Calculations on a 3-atom Rh cluster on bare C54-TiSi2(001) (lowest form found, including any reaction with the surface) with r²SCAN+rVV10 (remark: this method missed its lab check; may include a change of the surface itself; it reacts with the surface, and a lower structure may well be missing; the thin slab distorts; the surface is metastable, as it has a lower form) yield a binding energy per atom against isolated adatoms (positive if bound) of -0.52 eV.

Calculations on an O atom (bonded to 2 In and 2 Zn; 3.70 Å from the defect) at interstitial H (charge -1; as a hydroxyl; nearest metals Zn at 2.4 Å, Zn at 2.5 Å, Ga at 2.5 Å, Ga at 2.8 Å and In at 3.2 Å) in In-Ga-Zn oxide (amorphous, 1:1:4 metal atomic ratio) with HSE06 on r²SCAN geometries (remark: such values missed their lab check; a learned potential made the glass; it may ionize in a larger cell; metals trap two of the electrons, and in HSE06 such forms are almost never as stable as charge +1; includes a lasting rearrangement of the glass; the sign means little, as η is near 1) yield a quadrupole coupling C_Q of ¹⁷O of -2.64 MHz.

Calculations on interstitial N in bixbyite In₂O₃ with DFT-r2SCAN (remark: the spin is unsure; a lower state may be missing) yield a local moment on the N atom (charge 0, in its PAW sphere) of 0.36 μB.

Calculations on the reaction GeH4 → GeH3* + H* (opening one of the surface's Si-Si bonds) on Si(100)-(2×1) with two Cl per dimer, one on each dimer atom (1.18 nm² cell, gas at 10 Pa) with transition-state theory on optB88-vdW//r²SCAN+rVV10 (remark: r2SCAN+rVV10 missed its lab check on sticking probabilities; an approximate top, which may be no true saddle; the product can fall back, so it assumes a further step that takes 1 s) yield a log10 of the net rate per site in s⁻¹, ignoring competing reactions (150 °C) of -20.2, a log10 of the net rate per site in s⁻¹, ignoring competing reactions (250 °C) of -16.0, a log10 of the net rate per site in s⁻¹, ignoring competing reactions (350 °C) of -14.7 and a log10 of the net rate per site in s⁻¹, ignoring competing reactions (450 °C) of -14.2.

Calculations on the gas-phase proton-transfer reaction Rh(CH₂CHCH₂)(CO)₂ + N₂H₄ → Rh(NH₂NH)(CO)₂ + CH₃CHCH₂ with ωB97M-V//ωB97X-D3(BJ) (remark: this method missed its lab check on transition metals' reaction enthalpies) yield a reaction enthalpy at 298 K of 24.1 kJ/mol, a Gibbs energy of reaction at 100 °C and 1 bar of 17.4 kJ/mol, a Gibbs energy of reaction at 200 °C and 1 bar of 15.5 kJ/mol, a Gibbs energy of reaction at 300 °C and 1 bar of 13.6 kJ/mol and a Gibbs energy of reaction at 400 °C and 1 bar of 11.6 kJ/mol.

With r²SCAN+rVV10//rev-vdW-DF2, we obtain for MoO(OH)(ads) on hex. MoSi₂(101̄1) (Si-term.) (remark: the same calculation in rev-vdW-DF2 missed its lab check) a formation energy (against Mo(s), H2O(g) and H2(g)) of -1.94 eV.

With r²SCAN+rVV10, we obtain for the reaction [C5H7O2]* + Ru(tmm)(CO)3 → [C5H7O2]Ru(tmm)(CO)2* + CO (Ru(tmm)(CO)3 = tricarbonyl(trimethylenemethane)ruthenium) at a full inhibitor layer of acetylacetone (enol) (bound by Hacac + OH* → C5H7O2* + H2O; 3.6 per nm²), less one molecule per cell, on amorphous Al2O3 with 7.2 OH per nm² (1.11 nm² cell) (remark: an unconfirmed saddle; one patch of a glass that a learned potential made; the slab has a lower form) a reacting Ru-O distance at the transition state of 2.64 Å and a reacting Ru-C distance at the transition state of 2.96 Å.

Calculations on an interstitial O₂ molecule in 2:1:3 amorphous In-Ga-Zn oxide (ratio In:Ga:Zn) (at a site beside a void where it rests at charge 0 as a triplet O2 molecule, with O bonded to In at 2.63 Å, and O bonded to no metal) with HISS (remark: a learned potential made the glass; not checked against measurements, and a related check on crystals missed; one site in one model) yield a transition level below conduction band (0/-2) of 1.11 eV, a transition level below conduction band (0/-1) of 1.06 eV and a transition level below conduction band (-1/-2) of 1.16 eV.

Calculations on a •C≡C3 dangling-bond defect centered on a top-layer Si site near the SiO₂/4H-SiC{0001} interface (model 4) (0.9 Å into the 4H-SiC from interface 1, the Si face, (0001), of 4H-SiC against SiO2, total charge 0, reaction: C-H + H2O → C-OH + H2) with RPBE (remark: one path at one site in one model; the products have a lower arrangement; not checked against measurements) yield a reverse barrier of 1.49 eV and a reaction energy (final less initial state) of 2.91 eV.

Calculations on the reaction Co(acac)3(g) + SiCl4(g) + 7/2 H2(g) → CoSi(s) + 6 C2H4(g) + 3 CO2(g) + 4 HCl(g) (acac: acetylacetonate) with optB88-vdW//rev-vdW-DF2 (remark: this method missed its lab check, putting depositions too far uphill) yield an electronic reaction energy of 6.30 eV, a reaction free energy with each gas at 1 bar (200 °C) of 0.13 eV, a reaction free energy with each gas at 1 bar (300 °C) of -1.10 eV and a reaction free energy with each gas at 1 bar (400 °C) of -2.30 eV.

Calculations on the aqueous reaction H3PO4 + Si(OH)3(OGa(OH)2(H2O)) → Si(OH)3(OP(O)(OH)2) + Ga(OH)3(H2O) (undissociated molecules at 1 mol/L in pure water, no explicit solvent) with ωB97M-V/C-PCM//B3LYP-D4 (remark: checked against only a few measurements) yield a Gibbs energy of reaction at 25 °C of 22.1 kJ/mol.

With r²SCAN+rVV10//rev-vdW-DF2, we obtain for the reaction EtCpH* → (EtCp)* + H* on Al/Ir-terminated IrAl(110) (EtCpH: 1-ethylcyclopentadiene) (remark: the same calculation in rev-vdW-DF2 missed its lab check) an activation barrier from the adsorbed reactant of 1.05 eV and an energy of the transition state relative to the gas-phase reactant of -1.40 eV.

With r²SCAN+rVV10, we obtain for MoO2Cl2 adsorbed on a full inhibitor layer of (dimethylamino)trimethylsilane (bound by SiMe3(NMe2) → SiC5H14N* + ½ H2; 2.0 per nm²), less one molecule per cell, on bare W(110) (1.48 nm² cell) (remark: the adsorbed precursor has a lower state, perhaps behind a barrier) a shortest distance from the molecule's O to the surface's W of 1.93 Å, a shortest distance from the molecule's Mo to the surface's W of 2.50 Å, a height of the precursor's Mo above the undisturbed layer's top heavy atom of -2.7 Å and a net Bader charge of the adsorbed molecule of -2.07 e.

With r²SCAN ΔSCF on r²SCAN+rVV10 geometries, we obtain for a Si atom (in Cl2HOSi; bonded to O and 2 Cl, and to O of the surface) of the adsorbed product of the step O-SiCl3* + H2O → O-SiCl2(OH)* + HCl (earlier: SiCl4 binds at O-H and loses Cl as HCl) on non-crystalline SiO₂ carrying 4.1 OH per nm² of surface (coverage 0.69 per nm²) (remark: not checked against measurements; one small patch, and a learned potential made the glass; the surface is metastable, as it has a lower form; the product may have lower forms) a core-level Si 2p3/2 binding-energy shift (relative to Si bonded to 4 Cl in gaseous SiCl4) of -1.11 eV, an initial-state part of the Si 2p3/2 shift (relative to Si bonded to 4 Cl in gaseous SiCl4) of -0.87 eV and a final-state (screening) part of the Si 2p3/2 shift (relative to Si bonded to 4 Cl in gaseous SiCl4) of -0.24 eV.

With DFT-PBEsol, we obtain for the Ruddlesden–Popper (RP) compound Sr₃Ti₂O₇ ((001) film at -1% biaxial strain, space group I4/mmm, the ideal Ruddlesden-Popper cell's axes a ≤ b, single domain at 0 K and fixed strain) (remark: the same calculation in r2SCAN+rVV10 missed its lab check) a permittivity between fields of ±1 MV/cm (normal to the film) of 32.7, a polarization induced by 1 MV/cm (normal to the film) of 2.81 μC/cm² and an energy density stored at 1 MV/cm (normal to the film) of 1.40 J/cm³.

Calculations on a pair made of the Ga vacancy and B incorporated on the Ga sublattice in GaN (net spin 2 μB at charge +1 and 3 μB at charge 0) with HISS (remark: the same atoms are lower as another defect; may be a broken-symmetry spin state; the spin is unsure) yield a mass-weighted displacement ΔQ between the charge states (+1/0) of 1.92 amu^½ Å and a largest displacement of an atom between the charge states (+1/0) of 0.17 Å.

With RPBE + a Boltzmann size-effect model, we obtain for Li₂AgIn [F4̄3m] (averaged over orientations, single crystal with fully diffuse surfaces) (remark: not checked against measurements; its bulk resistivity comes from a calculation that missed its lab check) a square-wire resistivity at 295 K (5 nm wide) of 29.7 μΩ cm, a square-wire resistivity at 295 K (10 nm wide) of 19.5 μΩ cm, a square-wire resistivity at 295 K (20 nm wide) of 14.4 μΩ cm and a square-wire resistivity at 295 K (50 nm wide) of 11.5 μΩ cm.

With rev-vdW-DF2, we obtain for an ordered monolayer of the phosphonic acid C6H7O3P (R-PO(OH)2 → RPO3* + H2, R = phenyl) on bare Cu(100) (4.51 molecules per nm², 2 per cell) (remark: this kind of calculation missed its lab check) a monolayer thickness (from the uncoated surface's top atom to the molecules', not counting H) of 6.8 Å.

With DFT-PBEsol, we obtain for CoIn₃ [P4₂/mnm] (r2SCAN structure) a mean Fermi velocity of 4.02 ×10⁵ m/s.

Calculations on tetragonal (P42/nmc) Hf₀.₅Zr₀.₅O₂:Be with Be at a cation-site fraction of 3.12% and compensating V_O at an O-site fraction of 1.56% (clamped to the polar phase's (001) plane at -2% biaxial strain, in its own lowest orientation, one quasi-random Zr16Hf15BeO63 cell) with r²SCAN+rVV10 (remark: this method missed its lab check) yield a mean static permittivity (at fixed strain) of 37.6, a static permittivity normal to the film (at fixed strain, with its fourfold axis in the film's plane) of 49.5, a lowest principal static permittivity (at fixed strain) of 18.7, a middle principal static permittivity (at fixed strain) of 39.2 and a highest principal static permittivity (at fixed strain) of 54.7.

Calculations on a surface Ru atom (bonded to 9 Ru, and to 2 C of the adsorbate; 0.1 Å above the adsorbate-free surface's top heavy atom; one of 3 alike) beside intact adsorbed benzaldehyde on bare Ru(0001) (coverage 0.99 per nm²) with r²SCAN ΔSCF on r²SCAN+rVV10 geometries (remark: its lab check passed, but had no case like this) yield a core-level Ru 3d5/2 binding energy (from the Fermi level, calibrated to one measured line) of 279.68 eV, a core-level Ru 3d5/2 binding-energy shift (relative to the substrate's own line) of -0.32 eV, an initial-state part of the Ru 3d5/2 shift (relative to the substrate's own line) of -0.33 eV and a final-state (screening) part of the Ru 3d5/2 shift (relative to the substrate's own line) of 0.01 eV.

Calculations on an isolated neutral Se–Kr atom pair (lowest electronic state found, spin-unrestricted) with scalar-relativistic r²SCAN yield a net number of unpaired spins (2.2 Å apart) of 0.00, a net number of unpaired spins (2.4 Å apart) of 0.00, a net number of unpaired spins (2.6 Å apart) of 2, a net number of unpaired spins (2.8 Å apart) of 2, a net number of unpaired spins (3 Å apart) of 2 and a net number of unpaired spins (3.25 Å apart) of 2.

With transition-state theory on ωB97M-V//r²SCAN+rVV10, we obtain for the reaction N-H* + Ru(C6H6)(chd) → N-Ru(C6H6)(chd·H)* (Ru(C6H6)(chd) = (benzene)(1,3-cyclohexadiene)ruthenium) on amorphous Si₃N₄ film surface with NH₂ and NH site densities of 4.3 and 4.3 nm⁻², respectively (1.16 nm² cell, gas at 10 Pa) (remark: r2SCAN+rVV10 missed its lab check on sticking probabilities; a lower path may exist; its edge-sharing tetrahedra may be unusually reactive; one patch of a glass that a learned potential made; other bonds change too; the product can fall back, so it assumes a further step that takes 1 s; the slab has a lower form) a log10 of the net rate per site in s⁻¹, ignoring competing reactions (150 °C) of -16.9, a log10 of the net rate per site in s⁻¹, ignoring competing reactions (250 °C) of -16.6, a log10 of the net rate per site in s⁻¹, ignoring competing reactions (350 °C) of -16.4 and a log10 of the net rate per site in s⁻¹, ignoring competing reactions (450 °C) of -16.2.

Calculations on tetragonal (P42/nmc) Hf₀.₅Zr₀.₅O₂:Gd with Gd at a cation-site fraction of 12.5% and compensating V_O at an O-site fraction of 3.12% (clamped to the polar phase's (001) plane at +2% biaxial strain, in its own lowest orientation, one quasi-random Hf14Zr14Gd4O62 cell) with r²SCAN+rVV10 (remark: not checked against measurements; the tetragonal cell is distorted, and is tetragonal only on average) yield a shortest edge of the pseudocubic cell of 5.061 Å, a middle edge of the pseudocubic cell of 5.189 Å and a longest edge of the pseudocubic cell of 5.373 Å.

With DFT-r2SCAN, we obtain for an O atom (bonded to 1 In, 1 Ga and 1 Zn; 3.53 Å from the defect) at an O vacancy holding two H (charge +2; as one H on metal and a hydroxyl; the missing O was bonded to 3 Zn; nearest metals Zn at 1.8 Å, Zn at 2.2 Å, Zn at 2.5 Å, Zn at 3.2 Å and In at 3.7 Å) in amorphous InGaZnO₄ generated with a cooling rate of 270 K/ps (remark: not checked against measurements; a learned potential made the glass; without the cell's charged background, about 0.2 eV higher per unit of positive charge; with the core hole its sign may differ) an initial-state O 1s binding-energy shift (relative to its element's mean in the defect-free film) of 0.07 eV and an initial-state O 1s binding-energy shift (relative to the same atom without the defect) of 0.48 eV.

With harmonic transition-state theory on RPBE//rev-vdW-DF2, we obtain for the ring → chain transition of a C6 cluster adsorbed on the aluminum-terminated (110) face of Al₃Ti (chain-C6: a chain of bare carbon atoms, ring-C6: a ring of bare carbon atoms) (remark: the surface itself rearranges) a log10 of the forward rate constant in s⁻¹ (200 °C) of 7.1, a log10 of the forward rate constant in s⁻¹ (300 °C) of 8.3, a log10 of the forward rate constant in s⁻¹ (400 °C) of 9.1 and a log10 of the backward rate constant in s⁻¹ (300 °C) of -0.1.

Calculations on the gas-phase dissociative ionization e⁻ + Ru(CO)3(thf) → Ru(CO)3⁺ + THF + 2 e⁻ (thf: tetrahydrofuran) with r²SCAN-D4//ωB97X-D3(BJ) (remark: not checked against measurements) yield a thermochemical threshold energy at 0 K of 9.02 eV.

With scalar-relativistic r²SCAN, we obtain for an isolated pair of neutral Cr and Y atoms (lowest electronic state found, spin-unrestricted) a net number of unpaired spins (1.2 Å apart) of 1, a net number of unpaired spins (1.3 Å apart) of 1, a net number of unpaired spins (1.4 Å apart) of 1, a net number of unpaired spins (1.5 Å apart) of 1, a net number of unpaired spins (1.6 Å apart) of 3 and a net number of unpaired spins (1.8 Å apart) of 3.

With r²SCAN ΔSCF, we obtain for an O atom (of a hydroxyl; neighbours Zn at 1.99 Å (which has 4 O), Zn at 2.04 Å (4 O), Zn at 2.06 Å (4 O); H at 0.969 Å; 0.97 Å from the defect) at interstitial H (charge -1; as a hydroxyl; nearest metals Zn at 2.5 Å, Zn at 2.5 Å, In at 2.5 Å, Zn at 2.6 Å and Zn at 2.8 Å) in amorphous In-Zn oxide (In:Zn = 1:2) (remark: a learned potential made the glass; metals trap two of the electrons, and in HSE06 such forms are almost never as stable as charge +1; without the cell's charged background, about 0.2 eV higher per unit of positive charge) a core-level O 1s binding-energy shift (relative to its element's mean in the defect-free film) of 2.10 eV.

Calculations on an isolated neutral F–I atom pair (lowest electronic state found, relative to the separate atoms) with scalar-relativistic LDA (remark: not checked against measurements) yield an interaction energy (0.5 Å apart) of 927.8 eV, an interaction energy (0.6 Å apart) of 526.6 eV, an interaction energy (0.7 Å apart) of 319.2 eV, an interaction energy (0.8 Å apart) of 199.1 eV, an interaction energy (0.9 Å apart) of 122.0 eV and an interaction energy (1 Å apart) of 72.19 eV.

Calculations on the elementary step SiHF₂* → SiHF* + F* on the Si-terminated (011) surface of PtSi (axes b < a < c) with r²SCAN+rVV10//rev-vdW-DF2 (remark: not checked against measurements) yield a reaction energy (each species adsorbed separately) of -0.21 eV.

With r²SCAN+rVV10, we obtain for the etch step HCl(g) → Cl (on 3 Ta) + H (on 3 Ta) (HCl breaking its H-Cl bond) on Ta (110) surface, no adsorbates (1.23 nm² cell) (remark: not checked against measurements; no saddle was found) an activation barrier (from the start of the path) of 0.00 eV.